Calculated properties

| Formula | Theory | Remark | ΔH‡(298 K) relative to separated reactants on the singlet surface [kJ mol⁻¹] |
|---|---|---|---|
| gas-phase oxidative-addition pathway from Ir(CH2CHCH2)(CO)3 + SiH2Cl2 to Ir(CH2CHCH2)(SiH2Cl)Cl(CO)3 | PBE0-D3(BJ)//ωB97X-D3(BJ) | the same calculation in ωB97M-V missed its lab check on activation energies | 111.7 |